First-principles data

gas-phase reaction Fe(C6H6)(chd) → Fe(chd) + C6H6, chd: 1,3-cyclohexadiene
functional: a collision-limit estimate on PBE0-D3(BJ)
remark: not checked against measurements
log10 of an upper bound on the high-pressure rate constant in s⁻¹ (200 °C): 0.7
log10 of an upper bound on the high-pressure rate constant in s⁻¹ (300 °C): 4.1
log10 of an upper bound on the high-pressure rate constant in s⁻¹ (400 °C): 6.5

Zr3O [R32], r2SCAN structure
functional: HSE06 + Boltzmann transport with a constant mean free path
remark: the same calculation in r2SCAN missed its lab check; so anisotropic that a polycrystal's value can lie far from the mean
ordinary weak-field Hall coefficient at 295 K (negative if electron-like) (field along a): -8.24 ×10⁻¹⁰ m³/C
ordinary weak-field Hall coefficient at 295 K (negative if electron-like) (field along c): -5.59 ×10⁻¹⁰ m³/C
ordinary weak-field Hall coefficient at 295 K (negative if electron-like) (averaged over directions): -7.36 ×10⁻¹⁰ m³/C

H-covered Si(001)-2×1, band of the wag of SiH2 bonded to two Si (one mode per cell) at the reacting site before the step H* + H* → H2(g) (with both atoms from the first of two neighbouring top atoms that aren't dimerised (SiH-H and GeH-H); each site atom also has an outer H), 2.4 nm² cell
functional: r2SCAN+rVV10
remark: not checked against measurements; this method's intensities are noisy on Si and Ge, and weak ones by twofold or more
infrared intensity (per cell, field normal to the surface): 0.2 km/mol

Cl_O defect in amorphous InGaZnO$_{4}$ with a low mass density of 5.24 g cm⁻³, site: O, original coordination: 2 Zn (1.99, 2.00 Å) + 2 In (2.05, 2.16 Å), Fermi level: CBM, reference states: ½Cl$_{2}$ and ½O$_{2}$
functional: HSE06 (relaxed in HSE06)
remark: a learned potential made the glass; not checked against measurements; one site in one model; the ion has left its site, so it's more like an interstitial near a neutral vacancy
formation energy (charge -1): 2.66 eV

adsorbed Pd atom on Pd/Si-terminated Pd$_{2}$Si(10-10) (Fe$_{2}$P structure), most stable termination, unreconstructed
functional: RPBE + transition-state theory with r2SCAN vibrations
remark: the same calculation in r2SCAN missed its lab check on pure metals' adatoms; the vibrations may not be converged with the k-points; the crystal distorts easily, so it may depend on the cell; may be far off, as the crystal is nearly unstable
log10 of the defect's own diffusion coefficient in cm²/s at 300 °C (along [001]): -9.8
log10 of the surface mass-transport diffusivity δD in cm³/s at 100 °C (along [001], stoichiometric crystal): -22.9
log10 of the surface mass-transport diffusivity δD in cm³/s at 300 °C (along [001], stoichiometric crystal): -19.0
log10 of the surface mass-transport diffusivity δD in cm³/s at 400 °C (along [001], stoichiometric crystal): -17.8

W [Im-3m], (3 2 -1) surface, unreconstructed, vicinal to (110)
functional: r2SCAN+rVV10 on rescaled PBEsol geometries
remark: not checked against measurements
work function: 4.54 eV

adsorbed Al(CH$_{3}$) on the Al/Rh-terminated (110) surface of RhAl, slab area 1.01 × 10⁻¹⁴ cm² per cell
functional: optB88-vdW//rev-vdW-DF2
remark: not checked against measurements
mean formation energy per adsorbate (1.0 per nm², against Al(s), CH4(g) and H2(g)): -1.03 eV
mean formation energy per adsorbate (2.0 per nm², against Al(s), CH4(g) and H2(g)): -1.05 eV
mean formation energy per adsorbate (4.0 per nm², against Al(s), CH4(g) and H2(g)): -1.05 eV
mean formation energy per adsorbate (5.9 per nm², against Al(s), CH4(g) and H2(g)): -0.98 eV
mean formation energy per adsorbate (6.9 per nm², against Al(s), CH4(g) and H2(g)): -0.85 eV
mean formation energy per adsorbate (7.9 per nm², against Al(s), CH4(g) and H2(g)): -0.75 eV

wurtzite GaN alloyed with Li and Zr at 4.17% and 8.33% of the cation sites, respectively, zero pressure, one Ga$_{42}$Zr$_{4}$Li$_{2}$N$_{48}$ SQS, single-domain state
functional: r2SCAN+rVV10
remark: this method missed its lab check
piezoelectric constant d33: 4.7 pm/V
piezoelectric constant d31: -2.2 pm/V
piezoelectric constant d15: -3.6 pm/V
piezoelectric constant d33,f of a clamped film (along c): 3.29 pm/V

perovskite BaSnO3, (001) film at +3% biaxial strain, space group Fmmm, pseudocubic axes a ≤ b, single domain at 0 K and fixed strain
functional: r2SCAN+rVV10 with PBEsol's Born charges and ε∞
remark: not checked against measurements; its symmetry isn't settled
permittivity between fields of ±1 MV/cm (normal to the film): 17.1
polarization induced by 1 MV/cm (normal to the film): 1.42 μC/cm²
energy density stored at 1 MV/cm (normal to the film): 0.72 J/cm³

wurtzite zinc monoxide [P6$_{3}$mc], Zn vacancy complexed with a N-on-O substitution, charge +1, spin 1, about C1 symmetry, nucleus: Zn with 3 O at 1.92 to 1.95 Å and 1 N at 2.14 Å, 2.14 Å from the atom with the most spin
functional: PBEsol on HSE06 geometries
quadrupole coupling eQVzz/h of ⁶⁷Zn: 29.5 MHz
net spin on the atom (in its Voronoi cell): 0.067 electrons

In at the Σ3 (112)[1-10] symmetric tilt grain boundary in fcc Cu, one solute atom per 0.63 nm²
functional: DFT-PBEsol
remark: the same calculation in r2SCAN missed its lab check
segregation energy from a substitutional site in bulk Cu (negative if bound) (most stable site): -0.36 eV

clean Ge(001)-(2×1) apart from the reaction site, reaction Cl* + H* → HCl(g) (recombinative desorption) at the two atoms of one dimer (Ge-Cl and Si-H), slab model with a 2.56 nm² lateral cell
functional: RPBE//r2SCAN+rVV10
remark: r2SCAN+rVV10 missed its lab check on barriers; the saddle may be that of another motion
activation barrier: 1.83 eV
reverse barrier (from an intermediate): 1.13 eV
overall barrier (largest rise from any state to a later one, desorption included): 1.83 eV

gas-phase abstraction Ru(EtCp)(dmpd) + H → Ru(cyclo[C(CHCH3)CHCHCHCH])(dmpd) + H2, dmpd: 2,4-dimethylpentadienyl
functional: PW6B95-D3(BJ)//ωB97X-D3(BJ)
remark: the same calculation in ωB97M-V missed its lab check on transition metals' reaction enthalpies
reaction enthalpy at 298 K: -63.3 kJ/mol

α-quartz silicon(IV) oxide [P3$_{2}$21], H interstitial, charge +1, atom: Si with 4 O at 1.58 to 1.76 Å, 2.3 Å from the defect
functional: r2SCAN ΔSCF
remark: such values missed their lab check; the frozen core may make Si's shifts 10 to 20% too large
core-level Si 2p binding-energy shift (relative to the perfect crystal): 1.71 eV
initial-state part of the Si 2p shift (relative to the perfect crystal): 1.73 eV
final-state (screening) part of the Si 2p shift (relative to the perfect crystal): -0.02 eV

reaction MoO2(acac)2(g) + 2 N2H4(g) → Mo(s) + 4 HCN(g) + 6 CO(g) + 9 H2(g), acac: acetylacetonate
functional: optB88-vdW//rev-vdW-DF2
remark: this method missed its lab check, putting depositions too far uphill
electronic reaction energy: 14.78 eV
reaction free energy with each gas at 1 bar (200 °C): 1.38 eV
reaction free energy with each gas at 1 bar (300 °C): -0.88 eV
reaction free energy with each gas at 1 bar (400 °C): -3.15 eV

reaction Ru(Me-amd)* → Ru(CH3NC(CH3)NCH2)* + H* on Ru(10-15), Me-amd: N,N'-dimethylacetamidinate
functional: harmonic transition-state theory on r2SCAN+rVV10//rev-vdW-DF2
remark: the same calculation in rev-vdW-DF2 missed its lab check on barriers
log10 of the forward rate constant in s⁻¹ (200 °C): 7.6
log10 of the forward rate constant in s⁻¹ (300 °C): 8.5
log10 of the forward rate constant in s⁻¹ (400 °C): 9.2
log10 of the backward rate constant in s⁻¹ (300 °C, per site at unit coverages): 4.6